Computed values

formula, theory, remark, "adsorption energy at the step foot, relative to the free atom (negative = bound) [eV]"
"a single Cu adatom at a close-packed step, with Mg in every second site of its edge, of Cu(100)", RPBE, "the same calculation in r2SCAN+rVV10 missed its lab check on metal adatoms; the adatom is metastable, as it's lower once it enters or rearranges the surface; the added element's arrangement is assumed", -2.952